When PbFCl-type YSF(100) surface (3.7 Å film) is calculated with HSE06, the IP is 7.1 eV.
We ran LDA on a sheet of CdSbO2F (P21/m) (2 layers) and found that its IP is 6.4 eV.